Simulation summary

DFT-HSE06 gives a C atom occupying a B lattice site neighboring a N vacancy (C_B–V_N) in h-BN (P63/mmc) (at the experimental lattice constant, q = 0, point group Cs) a mean separation of the defect's carbon atom from 2 neighbouring nitrogen atoms of 1.380 angstrom.